DFT results

With the study of adsorption in HSE06+D4 (starting from r2SCAN's structures), we obtain for the (0001) surface of Ni2Sn5 (space group P-3m1) a HSE06+D4 adsorption energy of hydrogen of -0.02 eV.
Calculations on the Sr3Bi3O7 (100) surface (space group P21/m) (slab: large) with the study of adsorption in HSE06+D4 (starting from r2SCAN's structures) yield a HSE06+D4 adsorption energy of hydrogen of 0.19 eV.
Calculations on the CuTaN2 (100) surface (space group Pna21) (slab: large) with the study of adsorption in HSE06+D4 (starting from r2SCAN's structures) yield a HSE06+D4 adsorption energy of hydrogen of -0.64 eV.
Calculations on the chalcopyrite BeSiP2 (110) surface (slab: large) with the study of adsorption in HSE06+D4 (starting from r2SCAN's structures) yield a HSE06+D4 adsorption energy of hydrogen of -0.37 eV.
Calculations on the (11-21) surface of Tm3Pd2In3 (space group P-62m) with the study of adsorption in HSE06+D4 (starting from r2SCAN's structures) (remark: on one of two sides that nearly tie) yield a HSE06+D4 adsorption energy of hydrogen of -0.78 eV, a CO adsorption energy (HSE06+D4) of -1.24 eV and a ΔΔE_ads(H − CO) with the D4-corrected HSE06 hybrid functional of 0.46 eV.
Calculations on the Rb3VTeSe3 (011) surface (space group Pnma) (slab: large) with the study of adsorption in HSE06+D4 (starting from r2SCAN+rVV10's structures) yield a HSE06+D4 adsorption energy of hydrogen of -0.02 eV.
With the study of adsorption in HSE06+D4 (starting from r2SCAN's structures), we obtain for the (001) surface of NiCu11Ge4 (space group P21/m) (remark: on one of two sides that nearly tie) a HSE06+D4 adsorption energy of hydrogen of -0.38 eV.
With the study of adsorption in HSE06+D4 (starting from r2SCAN's structures), we obtain for the ordered Cu2Ge0.5Si0.5S3 (010) surface (space group Pc) (slab: large) (remark: at this coverage) a HSE06+D4 adsorption energy of hydrogen of 0.34 eV.
With the study of adsorption in HSE06+D4 (starting from r2SCAN's structures), we obtain for the (0001) surface of TaGe2 (space group P6222) a HSE06+D4 adsorption energy of hydrogen of -0.30 eV, a HSE06+D4 adsorption energy of chlorine of -1.85 eV and a difference in adsorption energies ΔE_ads(H) − ΔE_ads(Cl) from D4-corrected HSE06 of 1.55 eV.
With the study of adsorption in HSE06+D4 (starting from r2SCAN+rVV10's structures), we obtain for the VGaAl2 (112) surface (space group I4/mmm) a HSE06+D4 adsorption energy of hydrogen of -0.60 eV.
Calculations on the Cs6InAs3 (10-1) surface (space group P21/m) with the study of adsorption in HSE06+D4 (starting from r2SCAN+rVV10's structures) (remark: at this coverage) yield a HSE06+D4 adsorption energy of hydrogen of 0.02 eV.
Calculations on the Zn12TiS13 (52-70) surface (space group R3) with the study of adsorption in HSE06+D4 (starting from r2SCAN's structures) (remark: on one of two sides that nearly tie) yield a HSE06+D4 adsorption energy of hydrogen of -0.18 eV.
Calculations on the W3Al (001) surface (space group P4/nmm) with the study of adsorption in HSE06+D4 (starting from r2SCAN's structures) yield a HSE06+D4 adsorption energy of hydrogen of -0.07 eV.
Calculations on the Rb2Cu2ZrTe4 (010) surface (space group C222) with the study of adsorption in HSE06+D4 (starting from r2SCAN+rVV10's structures) (remark: at this coverage) yield a HSE06+D4 adsorption energy of hydrogen of 1.19 eV.
Calculations on the Rb2KVSe3S (011) surface (space group Pnma) (slab: large) with the study of adsorption in HSE06+D4 (starting from r2SCAN+rVV10's structures) yield a HSE06+D4 adsorption energy of hydrogen of 0.09 eV.
Calculations on the (10-10) surface of NiSn (space group P63/mmc) with the study of adsorption in HSE06+D4 (starting from r2SCAN's structures) yield a HSE06+D4 adsorption energy of hydrogen of -0.61 eV.
With the study of adsorption in HSE06+D4 (starting from r2SCAN's structures), we obtain for the (010) surface of Sc2B3C (space group Cmcm) a HSE06+D4 adsorption energy of hydrogen of -1.33 eV, a CO adsorption energy (HSE06+D4) of -2.82 eV and a ΔΔE_ads(H − CO) with the D4-corrected HSE06 hybrid functional of 1.49 eV.
With the study of adsorption in HSE06+D4 (starting from r2SCAN's structures), we obtain for the (001) surface of W3Si (space group P4/nmm) a HSE06+D4 adsorption energy of hydrogen of -0.58 eV.
With the study of adsorption in HSE06+D4 (starting from r2SCAN's structures), we obtain for the MgZn2O3 (10-10) surface (space group P31m) (remark: at this coverage) a HSE06+D4 adsorption energy of hydrogen of 0.66 eV.
Calculations on the Zr2CuBi3 (001) surface (space group P-4m2) with the study of adsorption in HSE06+D4 (starting from r2SCAN's structures) yield a HSE06+D4 adsorption energy of hydrogen of -0.46 eV, a HSE06+D4 adsorption energy of sulfur of -1.20 eV and a difference in adsorption energies ΔE_ads(H) − ΔE_ads(S) from D4-corrected HSE06 of 0.74 eV.
With the study of adsorption in HSE06+D4 (starting from r2SCAN's structures), we obtain for the ScGaO3 (100) surface (space group C2/m) a HSE06+D4 adsorption energy of hydrogen of 2.15 eV.
Calculations on the D022 TiAl3 (112) surface with the study of adsorption in HSE06+D4 (starting from r2SCAN's structures) yield a HSE06+D4 adsorption energy of hydrogen of -0.73 eV, a HSE06+D4 adsorption energy of nitrogen of -1.66 eV and a difference in adsorption energies ΔE_ads(H) − ΔE_ads(N) from D4-corrected HSE06 of 0.93 eV.
With the study of adsorption in HSE06+D4 (starting from r2SCAN's structures), we obtain for the ZrGaSi (010) surface (space group Cmcm) a HSE06+D4 adsorption energy of hydrogen of -0.01 eV.
Calculations on the Zn3MoN4 (010) surface (space group Pmn21) (slab: large) with the study of adsorption in HSE06+D4 (starting from r2SCAN's structures) yield a HSE06+D4 adsorption energy of hydrogen of 0.05 eV.